Calculated properties

a-HfO2 (6.7 OH/nm²), surface Hf atom (bonded to 6 O, and to N of the adsorbate; 1.4 Å below the adsorbate-free surface's top heavy atom) beside intact adsorbed Zr(NMe2)4, θ = 0.84 nm⁻² / PBEsol ΔSCF on r2SCAN+rVV10 geometries (remark: its lab check passed, but had no case like this; one small patch, and a learned potential made the glass; its calibration, in a metal, may not carry over; at best metastable, as a reacted form is lower; a bond of the surface opens; less sure for a transition metal in a compound) / Hf 4f7/2 core-electron binding energy (CEBE) from the adsorbate-free substrate's vacuum level on a scale anchored to one measured line 20.66 eV